DFT results

compound	system	functional	remark	stable charge state q for any E$_{F}$ in the a-InGa$_{3}$Zn$_{2}$O$_{8}$ gap [e]
regular O atom (as a self-trapping site) near the interface of amorphous Al2O3 on amorphous InGa3Zn2O8	layer: amorphous Al$_{2}$O$_{3}$, distance from interface 2: 3.8 Å, bonded atoms: 2 Al	TASK	one site in one model; shallow levels aren't counted	0.00